Computed values

H2O adsorbed on Ru(0001) precovered with 0.6 cymene per nm², 1.59 nm² cell, cymene: p-cymene / optB88-vdW//rev-vdW-DF2 (remark: the same calculation in rev-vdW-DF2 missed its lab check on clean surfaces; the clean surface's cell may differ in width) / change in adsorption energy from the clean surface (positive if weaker): 0.06 eV
HCOO adsorbed on a (321) molybdenum surface already carrying 1.8 acetylacetonate groups per square nanometer, 1.67 nm² cell, acac: acetylacetonate / rev-vdW-DF2 (remark: this method missed its lab check on clean surfaces; the layer has a lower arrangement that the search missed; the clean surface's cell may differ in width) / change in adsorption energy from the clean surface (positive if weaker): -0.05 eV